First-principles data

Within DD-r2SCANH with spin-orbit coupling, Li3MgZn2N3 [Imm2, #44] is found to have a DD-r²SCANH direct–fundamental gap difference Eg,dir − Eg of 0.00 eV.
SrVO2N [P4mm, #99] was studied in DD-r2SCANH with spin-orbit coupling, where its DD-r²SCANH direct–fundamental gap difference Eg,dir − Eg equals 0.54 eV.
BaMg(CO3)2 [R-3, #148] was studied in DD-r2SCANH with spin-orbit coupling, where its DD-r²SCANH direct–fundamental gap difference Eg,dir − Eg equals 0.02 eV.
Within DD-r2SCANH with spin-orbit coupling, Cs3BiBr6 [P42/m, #84] is found to have a DD-r²SCANH direct–fundamental gap difference Eg,dir − Eg of 0.09 eV.